We ran Boltzmann equation in PET-MAD, on a structure that the potential relaxed and DFT didn't, with K's mass set to 132.9 on CsKPb2O3 (P213, No. 198) (temperature: 300, mass of: K, mass: 132.9) and found that its mean frequency-normalised phonon broadening at 300 K from Boltzmann transport using an ML force field with one element's atomic mass artificially changed is 19.47 %.
We ran Boltzmann equation in PET-MAD, on a structure that the potential relaxed and DFT didn't, with S's mass set to 79 on TlAuS (Pbca) (temperature: 300, mass of: S, mass: 79.0) and found that its mean frequency-normalised phonon broadening at 300 K from Boltzmann transport using an ML force field with one element's atomic mass artificially changed is 9.00 %.